- CaHI [#129]: r²SCAN hole mobility at p = 10¹⁹ cm⁻³ and 300 K (AMSET) 24 cm2/V·s